palladium bismuth telluride (Pd6BiTe2) [I4mm, tetragonal] was studied in TM, where its electronic density of states near the Fermi level (within about 0.2 eV) equals 0.572 states/eV per atom.
intermetallic Zr2Mo3Ni [R-3m, rhombohedral] was studied in DFT-r2SCAN, where its electronic density of states near the Fermi level (within about 0.2 eV) equals 1.002 states/eV per atom.
orthorhombic copper germanate (+4.5% shear strain between [001] and [100]) was studied in optB88-vdW, where its electronic density of states near the Fermi level (within about 0.2 eV) equals 0.292 states/eV per atom, its spin polarization near the Fermi level equals -42.08 % and its largest local spin magnetic moment μ_spin equals 0.560 μ_B.
gold copper gallium sulfide (AuCu2GaS4) [I-42m, tetragonal] (+2% biaxial strain in the (001) plane) was studied in optB88-vdW, where its electronic density of states near the Fermi level (within about 0.2 eV) equals 0.646 states/eV per atom.
intermetallic NbCo2Al3 [P4/mmm, tetragonal] was studied in DFT-r2SCAN, where its electronic density of states near the Fermi level (within about 0.2 eV) equals 0.509 states/eV per atom, its shear modulus (VRH average) equals 110.8 GPa, its E_VRH equals 275.6 GPa, its stiffness matrix element C11 equals 318.4 GPa, its stiffness matrix element C12 equals 105.2 GPa and its stiffness matrix element C13 equals 125.2 GPa.
Within HISS, ordered Zn4Al0.5Ga0.5 [C2/m, monoclinic] (-0.5% biaxial strain in the (001) plane) is found to have an electronic density of states near the Fermi level (within about 0.2 eV) of 0.233 states/eV per atom, an energy difference ΔE with respect to the unstrained lattice of 0.298 meV per atom and a mean in-plane stress σ_∥ (positive = tensile) of -0.744 GPa.
Within DFT-r2SCAN, intermetallic IrPb2 [Fm-3m, cubic] is found to have an electronic density of states near the Fermi level (within about 0.2 eV) of 0.385 states/eV per atom and a mean Fermi speed of 7.920 10⁵ m/s.
Within DFT-r2SCAN, cobalt aluminum silicide (Co5Al4Si) [P4/mmm, tetragonal] is found to have an electronic density of states near the Fermi level (within about 0.2 eV) of 0.318 states/eV per atom and a largest local spin magnetic moment μ_spin of 0.708 μ_B.
Within WC, intermetallic ZrCoNiZn [F222, orthorhombic] is found to have an electronic density of states near the Fermi level (within about 0.2 eV) of 0.673 states/eV per atom and a mean Fermi speed of 3.157 10⁵ m/s.
ZrTaSe2Te2 [P-3m1, trigonal] (at 1.5 GPa) was studied in r2SCAN+D3(BJ), where its electronic density of states near the Fermi level (within about 0.2 eV) equals 0.456 states/eV per atom.
hafnium tantalum silicide (Hf3Ta3Si4) [Amm2, orthorhombic] was studied in DFT-r2SCAN, where its electronic density of states near the Fermi level (within about 0.2 eV) equals 0.281 states/eV per atom.
Mg4AuCu2Al [C2/m] (+2.25% shear strain between [100] and [010]) was studied in DFT-r2SCAN, where its electronic density of states near the Fermi level (within about 0.2 eV) equals 0.265 states/eV per atom.
Within TM, TiTaNiGa5 [P4/mmm] (on the lattice of TiTaNiAl5) is found to have an electronic density of states near the Fermi level (within about 0.2 eV) of 0.646 states/eV per atom, a spin polarization near the Fermi level of -0.26 % and a largest local spin magnetic moment μ_spin of 0.506 μ_B.
β-diplatinum silicide (+4.5% shear strain between [1-100] and [11-20]) was studied in DFT-r2SCAN, where its electronic density of states near the Fermi level (within about 0.2 eV) equals 0.195 states/eV per atom, its energy difference ΔE with respect to the unstrained lattice equals 0.885 meV per atom and its τ equals 0.528 GPa.
palladium platinum boride (Pd2PtB2) [C2, monoclinic] was studied in mBEEF, where its electronic density of states near the Fermi level (within about 0.2 eV) equals 0.141 states/eV per atom.
Within DFT-r2SCAN, intermetallic VCo7 [P-6m2, hexagonal] (remark: doubtful) is found to have an electronic density of states near the Fermi level (within about 0.2 eV) of 0.791 states/eV per atom, a spin polarization near the Fermi level of -62.42 %, a shear modulus (VRH average) of 94.35 GPa, an E_VRH of 246.6 GPa, a stiffness matrix element C11 of 342.8 GPa and a stiffness matrix element C12 of 188.3 GPa.